Computed values

Q: What does r2SCAN give for the strontium indium nitride Sr3In2N4 in I41/acd (no spin)?
A: The formation energy is -0.54 eV/atom.

Q: What does r2SCAN+DMFT at 600 K with a fixed double counting, paramagnetic give for the titanium niobium selenide TiNb3Se6 in P6322 (double counting: fixed, bands: r2scan, kelvin: 600)?
A: The paramagnet's gap by DMFT is 0.0 eV, the paramagnet's largest lasting local moment along one axis by DMFT is 1.00 μB and the largest instantaneous local moment along one axis by DMFT is 1.67 μB.